monoclinic zirconium dioxide, carbon-for-oxygen substitution, charge +2, spin 1, on the O site with 3 Zr at a mean 2.09 Å, about C1 symmetry, nucleus: Zr with 6 O at 2.03 to 2.32 Å and 1 C at 2.44 Å, 2.44 Å from the atom with the most spin by PBEsol on HSE06 geometries (remark: this charge is never the stable one; the ground state is unsure; the isotropic part lacks core polarization) → axial ⁹¹Zr hyperfine coupling b (A∥ = a + 2b) -5.43 MHz